[RPBE] MoO6W [Cmm2, no. 35], relaxed from Cmm2 form 2 (remark: doubtful: it includes the strain energy of another functional's geometry): relative energy E_rel with Cmm2 (form 1) taken as zero = 0.050 meV per atom